Calculated properties

crystal, symmetry, functional, states at the Fermi level [per eV per atom]
Sc6Ir5Zn, "Immm, no. 71", r2SCAN meta-GGA, 0.37
InMo4O6, "P4/mbm, no. 127", r²SCAN+U, 0.14
ScMoSi, "Pnma, no. 62", r2SCAN meta-GGA, 0.50
Ba2Bi3, P4/mbm, r²SCAN+rVV10, 0.59